{"formula": "In4HgP4S", "sg": "R3m", "xc": "r2SCAN's bands fitted to HSE06's (with spin-orbit coupling)", "band-gap energy of the bands employed, from HSE06 with spin-orbit coupling (SOC) [eV]": 1.16}
{"formula": "SnCdAg2Se4", "sg": "Pc", "xc": "r2SCAN's bands fitted to HSE06's (with spin-orbit coupling)", "band-gap energy of the bands employed, from HSE06 with spin-orbit coupling (SOC) [eV]": 0.92}
{"formula": "ZnAg2SiTe4", "sg": "Pc", "case": "temperature: 600, bands: hse06, carriers: electrons, doping: 19", "xc": "r2SCAN's bands fitted to HSE06's (with spin-orbit coupling)", "band-gap energy of the bands employed, from HSE06 with spin-orbit coupling (SOC) [eV]": 1.43}
{"formula": "Li2HfTiIr2GeSi", "sg": "R3m", "case": "temperature: 900, bands: hse06, carriers: holes, doping: 19", "xc": "r2SCAN's bands fitted to HSE06's (with spin-orbit coupling)", "band-gap energy of the bands employed, from HSE06 with spin-orbit coupling (SOC) [eV]": 1.81}